Simulation summary

[DFT (r2SCAN)] BeZnGe2As4 [I-42m], (102) surface, ending in As over BeZnGe2As2: surface energy σ = 0.8 J m-2
[DFT (r2SCAN)] orthorhombic manganese nickel rhodium phosphide (Mn3Ni2RhP3) [Amm2, no. 38], (010) surface plane, outermost layer Mn, subsurface P: surface energy σ = 1.5 J m-2
[DFT (r2SCAN)] orthorhombic ScPd2Sn2 intermetallic [Pmmn, no. 59], (100) surface plane, outermost layer ScPd2Sn2, subsurface ScPd2Sn2: surface energy σ = 1.1 J m-2
[DFT (r2SCAN)] tetragonal thorium platinum germanide (ThPt2Ge2) [P4/nmm, no. 129], (112) surface plane, outermost layer PtGe, subsurface Th2Pt2Ge2: surface energy σ = 1.1 J m-2
[DFT (r2SCAN)] Y2B3C2 [Cmmm], (001) surface, ending in half a plane of Y over B3C2: surface energy σ = 2.1 J m-2
[DFT (r2SCAN)] cubic cobalt titanium silicide (Co2TiSi) [Fm-3m, no. 225], (110) surface plane, outermost layer Co2TiSi, subsurface Co2TiSi: surface energy σ = 2.4 J m-2
[r2SCAN+rVV10] cubic Cs2GeCl6 [Fm-3m, no. 225], (331) surface plane, outermost layer 2 Cl, subsurface CsCl: surface energy σ = 0.2 J m-2
[r2SCAN+rVV10] rhombohedral tantalum selenide (TaSe) [R-3m, no. 166], (0001) surface plane, outermost layer Se, subsurface Ta: surface energy σ = 0.2 J m-2
[r2SCAN+rVV10] NaCl-type LaBi, (110) surface plane, outermost layer LaBi, subsurface LaBi: surface energy σ = 1.1 J m-2
[DFT (r2SCAN)] B19 VPt [Pmma], (101) surface, ending in V over Pt: surface energy σ = 2.8 J m-2
[r2SCAN+rVV10] trigonal strontium manganese antimonide (SrMn2Sb2) [P-3m1, no. 164], (10-11) surface plane, outermost layer Mn, subsurface Sb: surface energy σ = 0.6 J m-2
[DFT (r2SCAN)] orthorhombic MgAlBO4 [Pnma, no. 62], (110) surface plane, outermost layer BO, subsurface 2 O and O: surface energy σ = 1.6 J m-2
[DFT (r2SCAN)] orthorhombic molybdenum nickel boride (Mo3NiB3) [Cmcm, no. 63], (001) surface plane, outermost layer a half-occupied layer of Ni, subsurface MoB: surface energy σ = 3.4 J m-2
[DFT (r2SCAN)] monoclinic yttrium copper oxide (YCu2O4) [C2/c, no. 15], (110) surface plane, outermost layer a half-occupied layer of Cu, subsurface YO: surface energy σ = 2.0 J m-2
[r2SCAN+rVV10] triclinic AgBSe2 [P-1, no. 2], (01-1) surface plane, outermost layer Se, subsurface Ag: surface energy σ = 0.3 J m-2
[DFT (r2SCAN)] FeWN2 [P63/mmc], (10-14) surface, ending in N over N and Fe2W2: surface energy σ = 2.4 J m-2
[DFT (r2SCAN)] monoclinic SmTiO3Cl [C2/m, no. 12], (100) surface plane, outermost layer O, subsurface TiCl: surface energy σ = 0.6 J m-2
[DFT (r2SCAN)] MgTiCo4 [F-43m], (110) surface, ending in half a plane of Co over MgTiCo2: surface energy σ = 2.2 J m-2
[DFT (r2SCAN)] D8m W5Si3, (110) surface plane, outermost layer a half-occupied layer of Si, subsurface 2 W: surface energy σ = 2.4 J m-2
[DFT (r2SCAN)] Cr3C2 [Cmcm], (001) surface, ending in half a plane of CrC over Cr: surface energy σ = 2.0 J m-2
[DFT (r2SCAN)] tetragonal palladium antimonide (Pd4Sb) [I4/m, no. 87], (101) surface plane, outermost layer Pd, subsurface Pd and Sb: surface energy σ = 1.4 J m-2
[r2SCAN+rVV10] monoclinic Sc5SbTe5 [C2/m, no. 12], (010) surface plane, outermost layer Sc5SbTe5, subsurface Sc5SbTe5: surface energy σ = 0.5 J m-2
[DFT (r2SCAN)] orthorhombic tantalum manganese phosphide (TaMnP) [Pnma, no. 62], (001) surface plane, outermost layer Mn, subsurface P: surface energy σ = 2.0 J m-2
[r2SCAN+rVV10] orthorhombic CHKN2 [P2_12_12_1, no. 19], (001) surface plane, outermost layer H (out of CNH), subsurface N, KC, N, K, N, CN (out of CNH) and H: surface energy σ = 0.4 J m-2